Relaxed structures from a DFT study of Rh(C2H4)2Cp adsorbed on Rh(211) precovered with 11.2 H per nm²

They can include metastable forms and reference structures, such as a clean host or a free molecule. Learned potentials proposed many of the starting structures, and made any amorphous part.

A slab (C9H33Rh121), relaxed in rev-vdW-DF2 with the first 60 atoms held:
163
Lattice="13.4753 0 0 -2.6951 13.2031 0 0 0 27.5" pbc="T T F"
Rh 6.738 0 6
Rh -0.27 1.32 6
Rh 6.199 2.641 6
Rh -0.808 3.961 6
Rh 5.66 5.281 6
Rh -1.347 6.601 6
Rh 5.121 7.922 6
Rh -1.887 9.242 6
Rh 4.582 10.562 6
Rh -2.426 11.883 6
Rh 2.156 0.44 6.778
Rh 8.624 1.76 6.778
Rh 1.617 3.081 6.778
Rh 8.085 4.401 6.778
Rh 1.078 5.721 6.778
Rh 7.546 7.042 6.778
Rh 0.539 8.362 6.778
Rh 7.007 9.682 6.778
Rh 0 11.002 6.778
Rh 6.468 12.323 6.778
Rh 11.05 0.88 7.556
Rh 4.043 2.2 7.556
Rh 10.511 3.521 7.556
Rh 3.504 4.841 7.556
Rh 9.972 6.161 7.556
Rh 2.965 7.482 7.556
Rh 9.433 8.802 7.556
Rh 2.426 10.122 7.556
Rh 8.894 11.443 7.556
Rh 1.887 12.763 7.556
Rh 0 0 8.334
Rh 6.468 1.32 8.334
Rh -0.539 2.641 8.334
Rh 5.929 3.961 8.334
Rh -1.078 5.281 8.334
Rh 5.39 6.601 8.334
Rh -1.617 7.922 8.334
Rh 4.851 9.242 8.334
Rh -2.156 10.562 8.334
Rh 4.312 11.883 8.334
Rh 8.894 0.44 9.112
Rh 1.887 1.76 9.112
Rh 8.355 3.081 9.112
Rh 1.347 4.401 9.112
Rh 7.816 5.721 9.112
Rh 0.808 7.042 9.112
Rh 7.277 8.362 9.112
Rh 0.27 9.682 9.112
Rh 6.738 11.002 9.112
Rh -0.269 12.323 9.112
Rh 4.312 0.88 9.89
Rh 10.78 2.2 9.89
Rh 3.773 3.521 9.89
Rh 10.241 4.841 9.89
Rh 3.234 6.161 9.89
Rh 9.702 7.482 9.89
Rh 2.695 8.802 9.89
Rh 9.163 10.122 9.89
Rh 2.156 11.443 9.89
Rh 8.624 12.763 9.89
Rh 6.723 0.006 10.646
Rh 13.195 1.319 10.645
Rh 6.189 2.649 10.628
Rh 5.643 5.283 10.646
Rh 5.108 7.92 10.628
Rh 4.568 10.557 10.639
Rh 11.039 11.879 10.642
Rh 12.649 3.957 10.655
Rh 12.115 6.601 10.651
Rh 11.572 9.239 10.653
Rh 2.133 0.433 11.42
Rh 8.598 1.766 11.422
Rh 1.593 3.078 11.425
Rh 8.066 4.394 11.423
Rh 1.051 5.715 11.428
Rh 7.522 7.035 11.412
Rh 0.513 8.36 11.427
Rh 6.985 9.675 11.408
Rh -0.02 10.996 11.422
Rh 6.444 12.329 11.421
Rh 11.04 0.884 12.2
Rh 4.045 2.195 12.179
Rh 10.493 3.502 12.218
Rh 3.49 4.835 12.194
Rh 9.97 6.146 12.201
Rh 2.962 7.481 12.18
Rh 9.427 8.793 12.195
Rh 2.422 10.131 12.197
Rh 8.897 11.435 12.183
Rh 1.891 12.75 12.182
Rh 6.469 1.333 13.008
Rh 12.891 2.634 13.028
Rh 5.928 3.925 13.02
Rh 12.347 5.268 13.035
Rh 5.36 6.628 13.012
Rh 11.824 7.914 13.032
Rh 4.833 9.213 13.002
Rh 11.298 10.564 13.042
Rh 4.308 11.923 13.019
Rh 10.762 13.195 13.027
Rh 8.863 0.42 13.734
Rh 1.905 1.741 13.746
Rh 7.8 5.714 13.727
Rh 6.708 10.997 13.742
Rh 8.29 3.077 13.815
Rh 1.309 4.401 13.795
Rh 0.792 7.044 13.8
Rh 7.206 8.351 13.751
Rh 0.276 9.694 13.798
Rh -0.224 12.357 13.768
H 0.177 1.395 14.176
H -0.455 4.027 14.215
H 6.07 5.426 14.15
H -0.949 6.683 14.201
H -1.483 9.335 14.198
H 4.973 10.605 14.155
H -1.98 11.981 14.186
Rh 2.715 8.783 14.449
Rh 8.568 12.707 14.444
Rh 4.307 0.895 14.495
Rh 3.747 3.509 14.484
Rh 10.139 4.799 14.519
Rh 3.243 6.17 14.482
Rh 9.663 7.477 14.486
Rh 9.129 10.107 14.489
Rh 2.214 11.493 14.496
Rh 10.694 2.118 14.554
H 5.453 3.352 14.615
H 7.906 7.1 14.938
H 7.362 9.772 14.943
H 1.987 3.172 14.951
H 1.448 5.794 14.963
H 0.923 8.457 14.967
H 0.429 11.1 14.954
H 11.798 0.968 15.254
Rh 6.767 0.24 15.39
H 3.657 7.617 15.387
H 3.992 4.934 15.485
H 10.45 6.273 15.462
H 9.923 8.893 15.494
H 9.356 11.535 15.495
C 8.005 3.196 15.927
H 3.566 10.637 15.969
H 7.037 3.671 16.116
C 8.206 1.772 16.326
C 9.232 3.962 16.28
C 9.689 1.649 16.446
H 5.789 11.602 16.391
C 3.613 11.614 16.52
C 4.039 0.998 16.576
C 10.266 2.962 16.55
H 3.392 1.877 16.712
C 4.913 12.093 16.826
H 3.553 0.069 16.9
H 10.138 0.776 16.921
C 5.44 1.17 16.931
H 9.139 4.864 16.895
H 5.751 2.217 16.983
H 11.2 3.188 17.067
H 2.808 11.753 17.246
H 7.743 1.535 17.297
H 5.798 0.59 17.793
H 5.089 12.585 17.789
